DFT results

Compound; System; Functional; Lowest zone-centre optic mode frequency (negative when imaginary) [cm^-1]
CuAu-I-type Ga2SbAs; +1.6% biaxial strain in the (110) plane; MACE-MPA-0 (machine-learned potential); 64.52